Crystal; Space group; System; Method; Calculated bandgap [eV]
ordered Sn0.5Ge0.5Se; R-3m; +3% equibiaxial strain in (11-20); WC; 0.00